Simulation summary

Within ωB97M-V/SMD//B3LYP-D4 with no outer waters, [AsO(OH)₃](aq) (tetrahedral, singlet) is found to have an IAO partial charge of As of 2.20 e, a ⟨q_IAO⟩ of the OH ligands of -0.39 e, an oxo oxygen partial charge from intrinsic atomic orbital analysis of -1.03 e and a maximum hydrogen IAO charge of 0.436 e.
Within ωB97M-V/SMD//B3LYP-D4 with no outer waters, the monoanion [AsCl₂(OH)₂]⁻ in water solution (seesaw, singlet) is found to have an IAO partial charge of As of 1.18 e, an average Cl ligand charge (IAO) of -0.63 e, a ⟨q_IAO⟩ of the OH ligands of -0.46 e and a maximum hydrogen IAO charge of 0.394 e.
Within ωB97M-V/SMD//B3LYP-D4 with no outer waters, [As(C₄H₄O₆)(OH)](aq) (trigonal pyramidal, singlet, ligand bound by 1 alcohol O and 1 carboxyl O, protonated at alcohol O and carboxyl O; ligand, in any protonation state: L-tartrate) is found to have an IAO partial charge of As of 1.43 e, an intrinsic atomic orbital charge on the L-tartrate ligand of -0.98 e, an intrinsic atomic orbital (IAO) charge of the hydroxo ligand of -0.45 e and a maximum hydrogen IAO charge of 0.435 e.